HfSnTe3S (P-1) / r2SCAN / average DOS within approximately ±0.4 eV of the Fermi level: 0.369 states/eV per atom
Sc3In2AlN6 (P2/m) / HSE06 / calculated band-gap energy: 2.13 eV
V2SiMoC4 (P3m1), (0001) in-plane biaxial strain of -1% / SCAN+rVV10 / average DOS within approximately ±0.2 eV of the Fermi level: 0.438 states/eV per atom / elastic strain energy: 2.518 meV per atom / average in-plane stress (tensile positive): -3.459 GPa
TiRhCu (C2/c), (010) in-plane biaxial strain of +1.5% / HSE06 / volume per atom: 14.1 A^3/atom